Computed values

crystal & case & method & remark & result \\
\hline
short-circuited Pt(111)/Hf$_{0.5}$Zr$_{0.5}$O$_2$(111)/Pt(111) capacitor with the film in the ferroelectric Pca2_1 phase & 6 cation planes thick, ordered alloy, fcc Pt strained to fit the film, abrupt single-domain model, polarization counted from cubic fluorite, polarized from bottom to top, with one O vacancy in the outermost layer at the top interface, one per 45 Å², neutral cell & PBEsol on r2SCAN+rVV10 geometries & not checked against measurements; an electrode reconstructed & vacancy formation energy (relative to O2 at 0 K, uncorrected) 2.59 eV \\
alpha-MoTe$_2$ & Bi$_\text{Te}$ & HSE06 & - & distance from the Bi atom to its nearest neighbour, Mo (charge 0) 2.81 Å; displacement of the Bi atom from the lattice site (charge 0) 0.21 Å \\
the Σ27 (115)[1-10] symmetric tilt grain boundary in bcc W & - & r2SCAN & not checked against measurements & work of separation to the crystal's plain, relaxed faces 5.33 J/m²; work of cleaving the perfect crystal on the boundary's planes 8.24 J/m² \\
detachment of the CCHCHCHCH ring from Ir(cyclo[CCHCHCHCH])(CH$_2$CHCHCH$_2$)* on Ir(111), with the ring and Ir(CH$_2$CHCHCH$_2$) both remaining adsorbed & - & rev-vdW-DF2 & this method missed its lab check; the saddle has no imaginary mode on a rigid slab & activation barrier from the adsorbed reactant 1.17 eV \\